Simulation summary

compound; symmetry; case; theory; remark; result; experiment
rhombohedral B₂Ga₅InSb₈; #160; -; r2SCAN meta-GGA; -; "D_calc 5.635 g/cm^3; avg. NN distance rNN 2.529 Å; a 4.223 Å; c lattice constant 83.52 Å; average Sb-site bond length (first coordination sphere) 2.595 Å"; -
monoclinic BaNbO₆Ta; #8; -; rVV10; -; theoretical bandgap 3.62 eV; -
tetragonal CuScSe₂; #113; -; optB88-vdW; -; volume 20.4 A^3/atom; -
In2Al3Sb5; R3m; -; HSE06 hybrid DFT; -; theoretical Eg^dir 1.250 eV; -
orthorhombic BaCu₂Si; #59; -; mBEEF; -; volume 21.0 A^3/atom; -
Mg2BeHgTe4; P-42m; -; DFT-LDA; -; directionally averaged hole effective mass (harmonic mean) 0.234 mₑ; -
cubic Mg₃O₄Zn; #221; ε_biax = -1% in the (001) plane; HSE06 hybrid DFT; -; theoretical bandgap 4.10 eV; -
cubic BeSe₂; #205; -; DFT (PBEsol); doubtful; εs 25.1; -
tetragonal B₂BaCu₂; #139; -; r2SCAN meta-GGA; -; ρ0λ along c 20.11 10⁻¹⁶ Ω m²; -
monoclinic Ag₃Al₂GaO₆; #12; -; MACE-MPA-0 (machine-learned potential); -; B0 150 GPa; -
HgSe; P42/mnm; -; r2SCAN meta-GGA; -; "D_calc 7.457 g/cm^3; avg. NN distance rNN 2.634 Å; a 7.537 Å; c lattice constant 4.383 Å; average distance from Se to its 4 nearest neighbors 2.685 Å"; HgSe (F-43m): density 8.25 g/cm³ (300 K)
tetragonal AuGaS₂; #122; -; r2SCAN+SOC; -; volume 21.0 A^3/atom; -